DFT results

formula	space group	case	theory	remark	result	lab value
Y₃Sc₂In₃N₈	#6	uniaxial ε_[010] = +3%, ε_⊥ = 0	DFT (PBE)	-	computed lowest direct band-gap energy E_dir 1.234 eV	-
Fe₃SSe₂	#63	keeping the Cu₃SSe₂ lattice	DFT (PBE)	-	DOS near E_F (about ±0.4 eV) 1.038 states/eV per atom; spin polarization near E_F -37.32 %; highest spin magnetic moment among all atomic sites 2.697 μB	-
Sc₃In₂N₅	#139	(001) in-plane biaxial strain of +0.5%	r2SCAN+D3(BJ)	without LO-TO splitting	ω_max(Γ) 652 cm^-1	-
Ga₂TeS	#166	-	PET-OMat-S (machine-learned potential)	-	elastic constant C11 66.81 GPa; elastic constant C12 42.20 GPa; elastic constant C13 43.69 GPa; elastic constant C33 68.88 GPa; elastic constant C44 9.94 GPa	-
zincblende cadmium sulfide	#216	-	DFT (PBEsol)	-	birefringence (n_e − n_o) 0.000	CdS (P63mc): size of the birefringence = 0.023 (cadmium yellow pigment)
Cs₂CuBiF₆	#225	-	WC	-	harmonic mean of the directional hole effective masses 1.221 m0	-
Cu₂NiO₃	#131	-	AM05	doubtful: it includes the strain energy of another functional's geometry	E_f -0.60 eV/atom	-
cubic perovskite lanthanum ferrite	-	-	HSEsol	-	total magnetic moment per atom 1.00 μB per atom	LaFeO3 (orthorhombic perovskite, Pnma): saturation moment per atom = 0.0088 μB (single crystal, in a saturating field, weak ferromagnetic moment of canted antiferromagnet)